Calculated properties

With spin-polarised G₀W₀@HSE06 (with PBEsol+U's spin-orbit coupling added), we obtain for orthorhombic Mn3VO4 (space group No. 65) (start: HSE06) a fundamental gap from one-shot GW on top of HSE06 including spin–orbit effects of 2.43 eV, a CBM spin splitting (G0W0+SOC, HSE06 starting point) of 0.00 eV and an onset of unoccupied d states measured from EC (G0W0+SOC, HSE06 starting point) of 1.82 eV.